Simulation summary

We ran collision theory for hard spheres 5 Å across on the ligand redistribution Ga(CH3)3(g) + BH3(g) → GaH(CH3)2(g) + BH2CH3(g) (remark: not checked against measurements; no saddle was found, and the real rate may be far lower) and found that its log10 of an upper bound on the high-pressure-limit rate coefficient in cm³ molecule⁻¹ s⁻¹ at 100 °C is -9.2, its log10 of an upper bound on the high-pressure-limit rate coefficient in cm³ molecule⁻¹ s⁻¹ at 200 °C is -9.2, its log10 of an upper bound on the high-pressure-limit rate coefficient in cm³ molecule⁻¹ s⁻¹ at 300 °C is -9.1 and its log10 of an upper bound on the high-pressure-limit rate coefficient in cm³ molecule⁻¹ s⁻¹ at 400 °C is -9.1.
When the protonolysis reaction PtCl2(CO)2 + HN(CH3)2 → Pt(N(CH3)2)Cl(CO)2 + HCl in the gas phase is calculated with collision-limit rate theory on r²SCAN-D4//ωB97X-D3(BJ) (remark: the same calculation in ωB97M-V missed its lab check on rates; no saddle was found, and the real rate may be far lower), the log10 of an upper bound on the high-pressure-limit rate coefficient in cm³ molecule⁻¹ s⁻¹ at 100 °C is -21.9, the log10 of an upper bound on the high-pressure-limit rate coefficient in cm³ molecule⁻¹ s⁻¹ at 200 °C is -19.5, the log10 of an upper bound on the high-pressure-limit rate coefficient in cm³ molecule⁻¹ s⁻¹ at 300 °C is -18.0 and the log10 of an upper bound on the high-pressure-limit rate coefficient in cm³ molecule⁻¹ s⁻¹ at 400 °C is -16.8.
We ran collision theory for hard spheres 5 Å across on the gas-phase oxidative addition TaHCp2 + H2 → TaH3Cp2 (remark: not checked against measurements; no saddle was found, and the real rate may be far lower; the pair may lose H2 instead; needs a change of spin, so may be far slower; may be far slower at low pressure) and found that its log10 of the upper limit to the high-pressure rate constant (cm³ molecule⁻¹ s⁻¹) for the singlet pathway at 100 °C is -8.8, its log10 of the upper limit to the high-pressure rate constant (cm³ molecule⁻¹ s⁻¹) for the singlet pathway at 200 °C is -8.8, its log10 of the upper limit to the high-pressure rate constant (cm³ molecule⁻¹ s⁻¹) for the singlet pathway at 300 °C is -8.7 and its log10 of the upper limit to the high-pressure rate constant (cm³ molecule⁻¹ s⁻¹) for the singlet pathway at 400 °C is -8.7.
We ran collision-limit rate theory on PBE0-D3(BJ)//ωB97X-D3(BJ) on the ligand redistribution MoO2I2(g) + Al(CH3)2Cl(g) → MoO2ClI(g) + Al(CH3)2I(g) (remark: not checked against measurements; no saddle was found, and the real rate may be far lower) and found that its log10 of an upper bound on the high-pressure-limit rate coefficient in cm³ molecule⁻¹ s⁻¹ at 100 °C is -11.1, its log10 of an upper bound on the high-pressure-limit rate coefficient in cm³ molecule⁻¹ s⁻¹ at 200 °C is -10.7, its log10 of an upper bound on the high-pressure-limit rate coefficient in cm³ molecule⁻¹ s⁻¹ at 300 °C is -10.4 and its log10 of an upper bound on the high-pressure-limit rate coefficient in cm³ molecule⁻¹ s⁻¹ at 400 °C is -10.2.
We ran collision theory for hard spheres 5 Å across on the gas-phase ligand exchange IrCl(CO)3 + AlH(CH3)2 → IrH(CO)3 + Al(CH3)2Cl (remark: not checked against measurements; no saddle was found, and the real rate may be far lower) and found that its log10 of an upper bound on the high-pressure-limit rate coefficient in cm³ molecule⁻¹ s⁻¹ at 100 °C is -9.5, its log10 of an upper bound on the high-pressure-limit rate coefficient in cm³ molecule⁻¹ s⁻¹ at 200 °C is -9.4, its log10 of an upper bound on the high-pressure-limit rate coefficient in cm³ molecule⁻¹ s⁻¹ at 300 °C is -9.4 and its log10 of an upper bound on the high-pressure-limit rate coefficient in cm³ molecule⁻¹ s⁻¹ at 400 °C is -9.4.
When the ligand redistribution MoBr4(g) + Al(CH3)2Cl(g) → MoBr3Cl(g) + Al(CH3)2Br(g) is calculated with collision-limit rate theory on PBE0-D3(BJ)//ωB97X-D3(BJ) (remark: not checked against measurements; no saddle was found, and the real rate may be far lower), the log10 of an upper bound on the high-pressure-limit rate coefficient in cm³ molecule⁻¹ s⁻¹ at 100 °C is -10.1, the log10 of an upper bound on the high-pressure-limit rate coefficient in cm³ molecule⁻¹ s⁻¹ at 200 °C is -9.9, the log10 of an upper bound on the high-pressure-limit rate coefficient in cm³ molecule⁻¹ s⁻¹ at 300 °C is -9.8 and the log10 of an upper bound on the high-pressure-limit rate coefficient in cm³ molecule⁻¹ s⁻¹ at 400 °C is -9.7.
When the ligand redistribution MoO2Br2(g) + AlCl3(g) → MoO2BrCl(g) + AlBrCl2(g) is calculated with collision-limit rate theory on ωB97M-V//ωB97X-D3(BJ) (remark: not checked against measurements; no saddle was found, and the real rate may be far lower), the log10 of an upper bound on the high-pressure-limit rate coefficient in cm³ molecule⁻¹ s⁻¹ at 100 °C is -9.9, the log10 of an upper bound on the high-pressure-limit rate coefficient in cm³ molecule⁻¹ s⁻¹ at 200 °C is -9.8, the log10 of an upper bound on the high-pressure-limit rate coefficient in cm³ molecule⁻¹ s⁻¹ at 300 °C is -9.7 and the log10 of an upper bound on the high-pressure-limit rate coefficient in cm³ molecule⁻¹ s⁻¹ at 400 °C is -9.7.
When the insertion channel of the gas-phase SiH2 + AlCl3 reaction leading to Al(SiH2Cl)Cl2 is calculated with collision theory for hard spheres 5 Å across (remark: not checked against measurements; no saddle was found, and the real rate may be far lower; may be far slower at low pressure), the log10 of an upper bound on the high-pressure-limit rate coefficient in cm³ molecule⁻¹ s⁻¹ at 100 °C is -9.4, the log10 of an upper bound on the high-pressure-limit rate coefficient in cm³ molecule⁻¹ s⁻¹ at 200 °C is -9.3, the log10 of an upper bound on the high-pressure-limit rate coefficient in cm³ molecule⁻¹ s⁻¹ at 300 °C is -9.3 and the log10 of an upper bound on the high-pressure-limit rate coefficient in cm³ molecule⁻¹ s⁻¹ at 400 °C is -9.2.
We ran collision-limit rate theory on r²SCAN-D4//ωB97X-D3(BJ) on the bimolecular oxidative-addition reaction between Pt(CH3)2(g) and SiH2Cl2(g) producing PtH(SiHCl2)(CH3)2(g) (remark: the same calculation in ωB97M-V missed its lab check on rates; no saddle was found, and the real rate may be far lower; a species has a lower, rearranged form; may be far slower at low pressure; the bond is only partly broken in the product) and found that its log10 of an upper bound on the high-pressure-limit rate coefficient in cm³ molecule⁻¹ s⁻¹ at 100 °C is -9.6, its log10 of an upper bound on the high-pressure-limit rate coefficient in cm³ molecule⁻¹ s⁻¹ at 200 °C is -9.5, its log10 of an upper bound on the high-pressure-limit rate coefficient in cm³ molecule⁻¹ s⁻¹ at 300 °C is -9.5 and its log10 of an upper bound on the high-pressure-limit rate coefficient in cm³ molecule⁻¹ s⁻¹ at 400 °C is -9.4.
When the gas-phase oxidative addition RhCp + CH3CH2I → Rh(C2H5)CpI is calculated with collision theory for hard spheres 5 Å across (remark: not checked against measurements; no saddle was found, and the real rate may be far lower; needs a change of spin, so may be far slower; may be far slower at low pressure; backside and radical paths weren't searched), the log10 of the upper limit to the high-pressure rate constant (cm³ molecule⁻¹ s⁻¹) for the singlet pathway at 100 °C is -9.6, the log10 of the upper limit to the high-pressure rate constant (cm³ molecule⁻¹ s⁻¹) for the singlet pathway at 200 °C is -9.6, the log10 of the upper limit to the high-pressure rate constant (cm³ molecule⁻¹ s⁻¹) for the singlet pathway at 300 °C is -9.5 and the log10 of the upper limit to the high-pressure rate constant (cm³ molecule⁻¹ s⁻¹) for the singlet pathway at 400 °C is -9.5.
We ran collision-limit rate theory on PW6B95-D3(BJ)//ωB97X-D3(BJ) on CuCl + HCOOH → Cu(HCOO) + HCl (gas-phase protonolysis) (remark: the same calculation in ωB97M-V missed its lab check on rates; no saddle was found, and the real rate may be far lower; the pair may be trapped as a complex) and found that its log10 of an upper bound on the high-pressure-limit rate coefficient in cm³ molecule⁻¹ s⁻¹ at 100 °C is -15.8, its log10 of an upper bound on the high-pressure-limit rate coefficient in cm³ molecule⁻¹ s⁻¹ at 200 °C is -14.5, its log10 of an upper bound on the high-pressure-limit rate coefficient in cm³ molecule⁻¹ s⁻¹ at 300 °C is -13.7 and its log10 of an upper bound on the high-pressure-limit rate coefficient in cm³ molecule⁻¹ s⁻¹ at 400 °C is -13.0.
When the gas-phase ligand exchange Cu(iPr-amd) + AlH3 → CuH + AlH2(iPr-amd) (iPr-amd: N,N'-diisopropylacetamidinate) is calculated with collision theory for hard spheres 5 Å across (remark: not checked against measurements; no saddle was found, and the real rate may be far lower; the pair may be trapped as a complex), the log10 of an upper bound on the high-pressure-limit rate coefficient in cm³ molecule⁻¹ s⁻¹ at 100 °C is -9.4, the log10 of an upper bound on the high-pressure-limit rate coefficient in cm³ molecule⁻¹ s⁻¹ at 200 °C is -9.3, the log10 of an upper bound on the high-pressure-limit rate coefficient in cm³ molecule⁻¹ s⁻¹ at 300 °C is -9.3 and the log10 of an upper bound on the high-pressure-limit rate coefficient in cm³ molecule⁻¹ s⁻¹ at 400 °C is -9.2.
We ran collision-limit rate theory on CCSD(T)//ωB97X-D3(BJ) on the reaction ScCl3(g) + SiH2Cl2(g) → Sc(SiHCl2)Cl2(g) + HCl(g) (remark: not checked against measurements; no saddle was found, and the real rate may be far lower; a second search found a slower path, over a saddle) and found that its log10 of an upper bound on the high-pressure-limit rate coefficient in cm³ molecule⁻¹ s⁻¹ at 100 °C is -31.0, its log10 of an upper bound on the high-pressure-limit rate coefficient in cm³ molecule⁻¹ s⁻¹ at 200 °C is -26.5, its log10 of an upper bound on the high-pressure-limit rate coefficient in cm³ molecule⁻¹ s⁻¹ at 300 °C is -23.5 and its log10 of an upper bound on the high-pressure-limit rate coefficient in cm³ molecule⁻¹ s⁻¹ at 400 °C is -21.4.
We ran collision theory for hard spheres 5 Å across on the gas-phase oxidative addition Rh(EtCp)(CO) + H2 → RhH2(EtCp)(CO) (remark: not checked against measurements; no saddle was found, and the real rate may be far lower; may be far slower at low pressure) and found that its log10 of an upper bound on the high-pressure-limit rate coefficient in cm³ molecule⁻¹ s⁻¹ at 100 °C is -8.8, its log10 of an upper bound on the high-pressure-limit rate coefficient in cm³ molecule⁻¹ s⁻¹ at 200 °C is -8.8, its log10 of an upper bound on the high-pressure-limit rate coefficient in cm³ molecule⁻¹ s⁻¹ at 300 °C is -8.7 and its log10 of an upper bound on the high-pressure-limit rate coefficient in cm³ molecule⁻¹ s⁻¹ at 400 °C is -8.7.
We ran collision theory for hard spheres 5 Å across on the insertion channel of the gas-phase SiH2 + SiH3N(CH3)2 reaction leading to CH3N(CH3)SiH2SiH3 (remark: not checked against measurements; no saddle was found, and the real rate may be far lower; may be far slower at low pressure) and found that its log10 of an upper bound on the high-pressure-limit rate coefficient in cm³ molecule⁻¹ s⁻¹ at 100 °C is -9.3, its log10 of an upper bound on the high-pressure-limit rate coefficient in cm³ molecule⁻¹ s⁻¹ at 200 °C is -9.3, its log10 of an upper bound on the high-pressure-limit rate coefficient in cm³ molecule⁻¹ s⁻¹ at 300 °C is -9.2 and its log10 of an upper bound on the high-pressure-limit rate coefficient in cm³ molecule⁻¹ s⁻¹ at 400 °C is -9.2.
We ran collision theory for hard spheres 5 Å across on the gas-phase oxidative addition Rh(acac) + SiH4 → RhH(SiH3)(acac) (acac: acetylacetonate) (remark: not checked against measurements; no saddle was found, and the real rate may be far lower; needs a change of spin, so may be far slower; may be far slower at low pressure) and found that its log10 of the upper limit to the high-pressure rate constant (cm³ molecule⁻¹ s⁻¹) for the singlet pathway at 100 °C is -9.4, its log10 of the upper limit to the high-pressure rate constant (cm³ molecule⁻¹ s⁻¹) for the singlet pathway at 200 °C is -9.3, its log10 of the upper limit to the high-pressure rate constant (cm³ molecule⁻¹ s⁻¹) for the singlet pathway at 300 °C is -9.3 and its log10 of the upper limit to the high-pressure rate constant (cm³ molecule⁻¹ s⁻¹) for the singlet pathway at 400 °C is -9.2.
We ran collision-limit rate theory on CCSD(T)//ωB97X-D3(BJ) on the gas-phase ligand substitution of Al(CH3)2Cl with SiH3N(CH3)2, giving Al(N(CH3)2)(CH3)2 and releasing SiH3Cl (remark: not checked against measurements; no saddle was found, and the real rate may be far lower) and found that its log10 of an upper bound on the high-pressure-limit rate coefficient in cm³ molecule⁻¹ s⁻¹ at 100 °C is -15.4, its log10 of an upper bound on the high-pressure-limit rate coefficient in cm³ molecule⁻¹ s⁻¹ at 200 °C is -14.3, its log10 of an upper bound on the high-pressure-limit rate coefficient in cm³ molecule⁻¹ s⁻¹ at 300 °C is -13.7 and its log10 of an upper bound on the high-pressure-limit rate coefficient in cm³ molecule⁻¹ s⁻¹ at 400 °C is -13.2.
When the gas-phase ligand exchange RuCp2 + Al(CH3)3 → Ru(CH3)Cp + Al(CH3)2Cp is calculated with collision-limit rate theory on PW6B95-D3(BJ)//ωB97X-D3(BJ) (remark: not checked against measurements; no saddle was found, and the real rate may be far lower; one step's saddle wasn't found in DFT), the log10 of an upper bound on the high-pressure-limit rate coefficient in cm³ molecule⁻¹ s⁻¹ at 100 °C is -47.9, the log10 of an upper bound on the high-pressure-limit rate coefficient in cm³ molecule⁻¹ s⁻¹ at 200 °C is -39.2, the log10 of an upper bound on the high-pressure-limit rate coefficient in cm³ molecule⁻¹ s⁻¹ at 300 °C is -33.5 and the log10 of an upper bound on the high-pressure-limit rate coefficient in cm³ molecule⁻¹ s⁻¹ at 400 °C is -29.5.
When the gas-phase oxidative addition Ru(chd)(CO)2 + HI → RuH(chd)I(CO)2 (chd: 1,3-cyclohexadiene) is calculated with collision theory for hard spheres 5 Å across (remark: not checked against measurements; no saddle was found, and the real rate may be far lower; may be far slower at low pressure), the log10 of an upper bound on the high-pressure-limit rate coefficient in cm³ molecule⁻¹ s⁻¹ at 100 °C is -9.6, the log10 of an upper bound on the high-pressure-limit rate coefficient in cm³ molecule⁻¹ s⁻¹ at 200 °C is -9.6, the log10 of an upper bound on the high-pressure-limit rate coefficient in cm³ molecule⁻¹ s⁻¹ at 300 °C is -9.5 and the log10 of an upper bound on the high-pressure-limit rate coefficient in cm³ molecule⁻¹ s⁻¹ at 400 °C is -9.5.
We ran collision-limit rate theory on CCSD(T)//ωB97X-D3(BJ) on the gas-phase ligand exchange TaF5 + AlI3 → TaF4I + AlFI2 (remark: not checked against measurements; no saddle was found, and the real rate may be far lower) and found that its log10 of an upper bound on the high-pressure-limit rate coefficient in cm³ molecule⁻¹ s⁻¹ at 100 °C is -10.6, its log10 of an upper bound on the high-pressure-limit rate coefficient in cm³ molecule⁻¹ s⁻¹ at 200 °C is -10.3, its log10 of an upper bound on the high-pressure-limit rate coefficient in cm³ molecule⁻¹ s⁻¹ at 300 °C is -10.0 and its log10 of an upper bound on the high-pressure-limit rate coefficient in cm³ molecule⁻¹ s⁻¹ at 400 °C is -9.9.
When the abstraction NiCl2(g) + SiH3(g) → NiCl(g) + SiH3Cl(g) is calculated with collision theory for hard spheres 5 Å across (remark: not checked against measurements; no saddle was found, and the real rate may be far lower), the log10 of an upper bound on the high-pressure-limit rate coefficient in cm³ molecule⁻¹ s⁻¹ at 100 °C is -9.4, the log10 of an upper bound on the high-pressure-limit rate coefficient in cm³ molecule⁻¹ s⁻¹ at 200 °C is -9.3, the log10 of an upper bound on the high-pressure-limit rate coefficient in cm³ molecule⁻¹ s⁻¹ at 300 °C is -9.3 and the log10 of an upper bound on the high-pressure-limit rate coefficient in cm³ molecule⁻¹ s⁻¹ at 400 °C is -9.2.
We ran collision-limit rate theory on PW6B95-D3(BJ)//ωB97X-D3(BJ) on the insertion channel of the gas-phase SiCl2 + Al(CH3)2Cl reaction leading to Al(SiCl3)(CH3)2 (remark: the same calculation in ωB97M-V missed its lab check on rates; no saddle was found, and the real rate may be far lower; may be far slower at low pressure) and found that its log10 of an upper bound on the high-pressure-limit rate coefficient in cm³ molecule⁻¹ s⁻¹ at 100 °C is -9.5, its log10 of an upper bound on the high-pressure-limit rate coefficient in cm³ molecule⁻¹ s⁻¹ at 200 °C is -9.4, its log10 of an upper bound on the high-pressure-limit rate coefficient in cm³ molecule⁻¹ s⁻¹ at 300 °C is -9.4 and its log10 of an upper bound on the high-pressure-limit rate coefficient in cm³ molecule⁻¹ s⁻¹ at 400 °C is -9.6.
We ran collision-limit rate theory on ωB97M-V//ωB97X-D3(BJ) on the ligand redistribution YCl3(g) + Si2H6(g) → YHCl2(g) + SiH3SiH2Cl(g) (remark: not checked against measurements; no saddle was found, and the real rate may be far lower) and found that its log10 of an upper bound on the high-pressure-limit rate coefficient in cm³ molecule⁻¹ s⁻¹ at 100 °C is -27.9, its log10 of an upper bound on the high-pressure-limit rate coefficient in cm³ molecule⁻¹ s⁻¹ at 200 °C is -23.6, its log10 of an upper bound on the high-pressure-limit rate coefficient in cm³ molecule⁻¹ s⁻¹ at 300 °C is -20.8 and its log10 of an upper bound on the high-pressure-limit rate coefficient in cm³ molecule⁻¹ s⁻¹ at 400 °C is -18.8.
We ran collision-limit rate theory on CCSD(T)//ωB97X-D3(BJ) on the gas-phase ligand exchange TaCl5 + BH3 → TaHCl4 + BH2Cl (remark: not checked against measurements; no saddle was found, and the real rate may be far lower) and found that its log10 of an upper bound on the high-pressure-limit rate coefficient in cm³ molecule⁻¹ s⁻¹ at 100 °C is -11.1, its log10 of an upper bound on the high-pressure-limit rate coefficient in cm³ molecule⁻¹ s⁻¹ at 200 °C is -10.4, its log10 of an upper bound on the high-pressure-limit rate coefficient in cm³ molecule⁻¹ s⁻¹ at 300 °C is -10.0 and its log10 of an upper bound on the high-pressure-limit rate coefficient in cm³ molecule⁻¹ s⁻¹ at 400 °C is -9.7.